1. CeRhGa [Pnma], (010) surface: r²SCAN work function φ 3.25 eV
2. Au2 Ti1 [I4/mmm]: r²SCAN volumetric mass density 14.48 g cm⁻³, E_compound − E_competing phases -61 meV per atom, E_coh 4.30 eV per atom, Fermi-level density of states 0.41 per eV per atom
3. Ti3 W13 [Amm2]: r²SCAN E_form -0.05 eV per atom
4. C2 F6 O6 S2 Zn1 [R-3]: HSE06+D3 volume per atom 13.1 A^3/atom